{"formula": "niobium tungsten ruthenium nitride (NbW₂RuN₄)", "sg": "P3m1, trigonal", "xc": "HSE06 hybrid DFT", "DOS within ~0.2 eV of E_F [states/eV per atom]": 0.399}
{"formula": "BaGa₃Al intermetallic", "sg": "I4mm, tetragonal", "xc": "r2SCAN meta-GGA", "DOS within ~0.2 eV of E_F [states/eV per atom]": 0.279, "isotropically averaged Drude plasma energy [eV]": 4.558, "ab-plane unscreened plasma frequency [eV]": 5.043, "ω_p ∥ c [eV]": 3.385, "direction-averaged ρλ [10⁻¹⁶ Ω m²]": 20.23, "product of resistivity and electron mean free path in the ab plane [10⁻¹⁶ Ω m²]": 17.03}
{"formula": "Pb3CGe2", "sg": "I-4m2", "xc": "DFT (PBEsol)", "single-crystal elastic constant C33 [GPa]": 66.60, "single-crystal elastic constant C44 [GPa]": 24.99, "Poisson's ratio (Voigt–Reuss–Hill average)": 0.361, "longitudinal wave velocity of the polycrystalline aggregate [km s⁻¹]": 3.013, "S-wave velocity of the polycrystalline material [km s⁻¹]": 1.405, "Debye characteristic temperature from elastic data [K]": 157.3}
{"formula": "rubidium gold bromide (Rb₂AuBr)", "sg": "Fm3̄m, cubic", "case": "using the Cs₂AuBr cell parameters", "xc": "r2SCAN meta-GGA", "remark": "without LO-TO splitting", "highest phonon wavenumber at q = 0 (without LO–TO splitting) [cm-1]": 61}